Computed values

Within r²SCAN, heavily C-doped GaAlAs₂ (P-4m2) with 6.25% substitution on the Ga sublattice (6.8×10²⁰ cm⁻³) (ordered alloy, periodic array of neutral dopants, at the undoped r2SCAN lattice, site symmetry -42m) (remark: not checked against measurements) is found to have a mean nearest-neighbor distance of C of 2.167 Å, a displacement of C from the lattice site of 0.00 Å, a magnetic moment per dopant of 0.77 μB and a mean nearest-neighbor distance of the replaced atom in the undoped host of 2.460 Å. The reaction Si-O + HBr → Si-Br + H-O of one molecule with one Si-O bond in amorphous SiO₂ with one OH group per six Si atoms (Si₃₆O₇₅H₆ model) (at one 1.59 Å bond picked as typical, with the attacked Si bonded to 4 O, and the leaving O to 2 Si at an angle of 172° to the bond) was studied in r²SCAN+rVV10 (remark: the glass is a bond-switching model), where its calculated gap of the cell at Γ (before the molecule comes) equals 6.21 eV and its calculated gap of the cell at Γ (with the molecule beside it, before it reacts) equals 5.44 eV.